Calculated properties

Y₃NiAl₃ (space group P-1, #2), Niᵢ⁰ defect, 28-atom cell, from the pure elements; DFT-PBEsol (remark: doubtful: it relaxed to a cell whose proportions differ from the given one's by over 8%); E_f: -0.2 eV
SrCO3 (space group Imm2), neutral O vacancy (3-fold site), 30-atom cell, from the pure elements; DFT-HSE06; E_f: 4.8 eV
Ti₃CrN₄ (space group R-3m, #166), V_Cr⁰ defect, 32-atom cell, from the pure elements; DFT-r2SCAN; E_f: 1.4 eV
Ce₄Rh₁₂Si (space group Im-3m, #229), V_Ce⁰ defect, 34-atom cell, from the pure elements; r2SCAN+rVV10; E_f: 6.0 eV